DFT results

According to r2SCAN+rVV10, a surface As atom (bonded to 3 In, and to Si of the adsorbate; 0.4 Å below the adsorbate-free surface's top heavy atom) beside the adsorbed product of the step SiH3(NiPr2) → SiH3* + NiPr2* on clean InAs(110) slab (θ = 0.64 nm⁻²) (remark: the product may have lower forms) has a shortest bond length As-In of 2.63 Å, a longest bond length As-In of 2.81 Å and a bond length As-Si (to the adsorbate) of 2.34 Å.